First-principles data

1. monoclinic hafnium oxide (space group P21/c), complex of an oxygen self-interstitial and substitutional tin on the hafnium site, charge +1, spin 1/2, about C1 symmetry, nucleus: O with 3 Hf at 2.07 to 2.13 Å and 1 O at 2.18 Å, 2.18 Å from the atom with the most spin: DD-PBE0 on HSE06 geometries ¹⁷O A_iso -33.6 MHz, electron–nuclear dipolar coupling constant T for ¹⁷O (A∥ = A_iso + 2T) -35.7 MHz, ¹⁷O quadrupolar coupling constant C_Q -2.28 MHz, ∫(ρ↑ − ρ↓) dV over the atom's Voronoi cell 0.210 electrons
2. beta-gallium oxide (space group C2/m), complex of substitutional lithium on the gallium site and substitutional carbon on the oxygen site, charge +1, spin 1/2, on the Ga site with 6 O at a mean 2.00 Å and the O site with 4 Ga at a mean 2.01 Å, about Cs symmetry, nucleus: C with 2 O at 1.39 Å, 1 Ga at 2.01 Å and 1 Li at 2.11 Å, part of the defect and with the most spin: HSE06 hybrid DFT (remark: this charge is never the stable one) principal ¹³C hyperfine coupling constant of smallest magnitude 83.2 MHz, intermediate-magnitude principal value of the ¹³C hyperfine tensor 84.0 MHz, ¹³C hyperfine tensor eigenvalue with the largest absolute value 291 MHz, core contribution to A_iso(¹³C) -79.0 MHz